Calculated properties

| Compound | System | Method | Remark | Result |
|---|---|---|---|---|
| amorphous SiO2 with 4.1 OH per nm² | bis(tert-butylimido)bis(dimethylamido)molybdenum adsorbed on a full inhibitor layer of trimethoxy(propyl)silane (bound by Si(nPr)(OMe)3 + H* → SiC5H13O2* + CH4O; 2.8 per nm²), 1.45 nm² cell | transition-state theory on rev-vdW-DF2//r²SCAN+rVV10 | not checked against measurements; one patch of a glass that a learned potential made; the slab has a lower form; with estimated vibrations | base-10 logarithm of the rate constant for desorption of the intact molecule in s⁻¹ at 150 °C 12.8 |
| amorphous oxide of In and Ga in the atomic ratio 1:5 | O atom (bonded to 1 In and 2 Ga; 2.58 Å from the defect) at an O vacancy holding one H (charge +1; as H on metal; the missing O was bonded to 1 In and 3 Ga; nearest metals Ga at 2.0 Å, In at 2.3 Å, Ga at 2.4 Å, Ga at 2.9 Å and In at 3.6 Å) | LAK on r²SCAN geometries | such values missed their lab check; a learned potential made the glass | nuclear quadrupole coupling constant C_Q of ¹⁷O 3.29 MHz |
| gas-phase dissociative electron attachment e⁻ + AlMe3(AsH3) → AlMe2(AsH3)⁻ + CH3 | - | ωB97M-V//ωB97X-D3(BJ) | not checked against measurements | thermochemical threshold at 0 K 2.90 eV |
| surface step CH3C(CH2)C(CH2)CH2(ads) → CH2C(CH2)C(CH2)CH2(ads) + H(ads) on CsCl-structured RuSi(110) with mixed Ru/Si termination | - | harmonic transition-state theory on optB88-vdW//rev-vdW-DF2 | the same calculation in rev-vdW-DF2 missed its lab check on barriers | log10 of the forward rate constant in s⁻¹ at 200 °C 5.3; log10 of the forward rate constant in s⁻¹ at 300 °C 6.6; log10 of the forward rate constant in s⁻¹ at 400 °C 7.6; log10 of the backward rate constant in site⁻¹ s⁻¹ at 300 °C and unit coverages 9.5 |
| tetragonal (P42/nmc) Hf0.5Zr0.5O2 with W on 12.5% of the cation sites and compensating vacancies on 6.25% of the cation sites | stress-free, one quasi-random Zr14Hf12W4O64 cell | r2SCAN | the same calculation in r2SCAN+rVV10 missed its lab check; the polar phase is strongly distorted; the tetragonal cell is distorted, and is tetragonal only on average | relative energy with respect to the ferroelectric Pca2_1 phase 9.5 meV per formula unit |
| Al2O3 on Al0.25Ga0.75N(0001) | O atom (bonded to 3 Al at 1.76 to 1.86 Å; 2.9 Å from the defect's centre; 1.3 Å into the amorphous Al2O3 from the interface at the N face (000-1) of Al0.25Ga0.75N) at an O vacancy (charge 0; 3.9 Å into the amorphous Al2O3 from the interface at the N face (000-1) of Al0.25Ga0.75N) in a stack | HSE06 | one small model of the interface; the glass has partly ordered | ground-state IAO charge of O -0.90 e |
| Mo (110), bare | tricarbonyl(trimethylenemethane)ruthenium adsorbed on a full inhibitor layer of bis(dimethylamino)dimethylsilane (bound by SiMe2(NMe2)2 → SiC6H17N2* + ½ H2; 2.0 per nm²), 10 Pa gas pressure, 1.54 nm² cell | transition-state theory on optB88-vdW//r²SCAN+rVV10 | not checked against measurements; it binds more strongly between the inhibitors; with estimated vibrations | log10 of the equilibrium fractional coverage by the intact molecule at 250 °C, ignoring reactions -8.7 |
| the reaction HN(CH3)2* → N(CH3)2* + H* on Si-terminated tetragonal MoSi2(112) precovered with 14.5 Si per nm² | 1.24 nm² cell | optB88-vdW//rev-vdW-DF2 | the same calculation in rev-vdW-DF2 missed its lab check on clean surfaces' barriers; the layer is metastable | reverse activation energy relative to the separately adsorbed products 1.47 eV; TS energy vs. gas-phase reactant -0.69 eV; ΔE_a,app (covered − clean), with gas-phase reference states -0.26 eV |